Computed values

r2SCAN+rVV10 run on a shorted capacitor of tetragonal (P4mm) PbTiO3 (001) between Cr(001) electrodes, 16 cation planes thick, ending in TiO2 below and PbO above, bcc Cr strained to fit the film, abrupt single-domain model (remark: not checked against measurements; an energy is sensitive to spin) finished: energy asymmetry between the polar states, E(P_up) − E(P_down) = 0.84 J/m²
PBEsol with a finer k-mesh on r2SCAN+rVV10 geometries run on MFM capacitor of wurtzite-structure Al₀.₆₇Sc₀.₃₃N (0001) on Pt(111) and under W(110), with the electrodes shorted, 8 cation planes thick, ordered alloy with zigzag chains of the rarer cation, fcc Pt and bcc W strained to fit the film, abrupt single-domain model (remark: not checked against measurements; an electrode reconstructed) finished: energy asymmetry between the polar states, E(P_up) − E(P_down) = 1.86 J/m²
PBEsol with a finer k-mesh on r2SCAN+rVV10 geometries run on TiN/o-HfO₂/TiN stack in short circuit ((001)-oriented Pca2_1 film, Ti-terminated (111) electrodes), 8 cation planes thick, rock-salt TiN strained to fit the film, abrupt single-domain model, polarization counted from cubic fluorite, with 1/2 O added and 1/2 H added for each outermost cation at its top interface (remark: not checked against measurements) finished: energy asymmetry between the polar states, E(P_up) − E(P_down) = -0.34 J/m²